crystal; symmetry; functional; K_0 [GPa]
Hf2MoZn2; Cmmm, orthorhombic; DFT-PBEsol; 132